Hf2WRu (P4/mmm) | HSE (remark: doubtful: it includes the strain energy of another functional's geometry) | formation energy per atom -0.33 eV atom⁻¹
ScSnO2 (R-3m) | SOGGA | formation energy per atom -2.51 eV atom⁻¹
Cd5Se4Te (I4/mmm) | BEEF-vdW (remark: doubtful: it includes the strain energy of another functional's geometry) | formation energy per atom -0.42 eV atom⁻¹
Mo2IrNi (Pmm2) | OFR2 | formation energy per atom -0.17 eV atom⁻¹
rocksalt AlP (Fm-3m) | HSE (remark: doubtful: it includes the strain energy of another functional's geometry) | formation energy per atom -0.37 eV atom⁻¹; vs measured: AlP (F-43m): formation enthalpy -39.8 kcal/mol (298 K)
Al2Cu (Pmmm) | HSE (remark: doubtful: it includes the strain energy of another functional's geometry) | formation energy per atom -0.07 eV atom⁻¹; vs measured: Al2Cu (I4/mcm): formation enthalpy -9.75 kcal/mol (298 K)
CaTlN (P4/nmm) | GGA-PBEsol | formation energy per atom -0.45 eV atom⁻¹
YCu2GeP (I4mm) | LAK (remark: doubtful: it includes the strain energy of another functional's geometry) | formation energy per atom -0.53 eV atom⁻¹